According to r²SCAN+rVV10, tetragonal YCoB (P4/nmm, No. 129) has a colour CIELAB (L*) of 74, a colour CIELAB (a*) of -1, a colour CIELAB (b*) of 3 and a colour CIELAB (C*) of 3.
At the r2SCAN meta-GGA level, tetragonal MnPd₇Sb₂ (I4/mmm, No. 139) shows a colour CIELAB (L*) of 81, a colour CIELAB (a*) of 0.00, a colour CIELAB (b*) of 3 and a colour CIELAB (C*) of 3.
At the r2SCAN meta-GGA level, tetragonal Ca₃Rh₂Au (P4/mmm, No. 123) shows a colour CIELAB (L*) of 82, a colour CIELAB (a*) of 1, a colour CIELAB (b*) of 2 and a colour CIELAB (C*) of 2.
According to r2SCAN meta-GGA, orthorhombic Rh₆Ga₅Si (Immm, No. 71) has a colour CIELAB (L*) of 74, a colour CIELAB (a*) of 0.00, a colour CIELAB (b*) of 0.00 and a colour CIELAB (C*) of 0.00.
At the r2SCAN meta-GGA level, tetragonal Ti₂AgZn (P4/mmm, No. 123) shows a colour CIELAB (L*) of 77, a colour CIELAB (a*) of -1, a colour CIELAB (b*) of -2 and a colour CIELAB (C*) of 2.
At the r²SCAN+rVV10 level, monoclinic Ba₂BiTe₄ (C2/m, No. 12) shows a colour CIELAB (L*) of 73, a colour CIELAB (a*) of 0.00, a colour CIELAB (b*) of 12 and a colour CIELAB (C*) of 12.
At the r2SCAN meta-GGA level, orthorhombic LaYAl₂ (Amm2, No. 38) shows a colour CIELAB (L*) of 75, a colour CIELAB (a*) of 0.00, a colour CIELAB (b*) of -3 and a colour CIELAB (C*) of 3.
According to r2SCAN meta-GGA, orthorhombic YNi₅Sb₃ (Cmcm, No. 63) has a colour CIELAB (L*) of 75, a colour CIELAB (a*) of 2, a colour CIELAB (b*) of 5 and a colour CIELAB (C*) of 5.
According to r2SCAN meta-GGA, tetragonal HfZr₁₂Al₃ (P4/mmm, No. 123) has a colour CIELAB (L*) of 81, a colour CIELAB (a*) of -1, a colour CIELAB (b*) of 2 and a colour CIELAB (C*) of 2.
At the r2SCAN meta-GGA level, LaPd2ZnGa (I-4m2) shows a colour CIELAB (L*) of 79, a colour CIELAB (a*) of 6, a colour CIELAB (b*) of 8 and a colour CIELAB (C*) of 10.
At the r2SCAN meta-GGA level, tetragonal Sr₂PtAu (P4/mmm, No. 123) shows a colour CIELAB (L*) of 76, a colour CIELAB (a*) of 1, a colour CIELAB (b*) of 4 and a colour CIELAB (C*) of 4.
According to r2SCAN meta-GGA, tetragonal YMnRuC₂ (I-4m2, No. 119) has a colour CIELAB (L*) of 76, a colour CIELAB (a*) of -1, a colour CIELAB (b*) of 3 and a colour CIELAB (C*) of 4.